With r2SCAN meta-GGA, we obtain for MgZn₃SSe₃ [Pm] (ε_biax = -1% in the (001) plane) a computed bandgap of 2.2 eV.